Crystal; Case; Method; Remark; Result
amorphous SiO2; reaction Si-O + CH3OH → Si-OCH3 + H-O of one molecule with one Si-O bond, at one 1.63 Å bond picked for a low transition state, with the attacked Si bonded to 4 O, and the leaving O to 2 Si at an angle of 125° to the bond; r²SCAN+rVV10; a learned potential made the glass; "ΔE_ZPE (free gas + empty glass → pre-reactive complex) 0.09 eV; ZPE correction to the TS energy (relative to the gas-phase molecule and the empty glass) -0.05 eV; zero-point energy correction to the reaction energy (relative to the free gas and the empty glass) 0.06 eV"
low-density a-InGaZnO₄ (5.24 g/cm³) with interstitial H; 168-atom sample no. 7; HSE06 (relaxed in HSE06) + transition-state theory with r²SCAN prefactors; "a learned potential made the glass; the activation energy is too high, to judge by measurements"; "activation energy of diffusion for the defect in the +1 charge state, 100–400 °C 1.12 eV; log10 D0 (cm²/s), q = +1, 100–400 °C -2.0"